Simulation summary

Crystal & Case & Functional & Ni-N distance in the transition state (breaking bond) [Å] & Magnitude of the transition state's imaginary frequency (rigid slab) [cm-1] & Net Bader charge on the adsorbate in the transition state [e] & Zero-point correction to the forward barrier [eV] \\
\hline
reaction Ni(Me-amd)2* → Ni(Me-amd)* + Me-amd* on Ni/Si-terminated NiSi(111) & Me-amd: N,N'-dimethylacetamidinate & rev-vdW-DF2 & 2.19 & 52 & -1.50 & -0.03 \\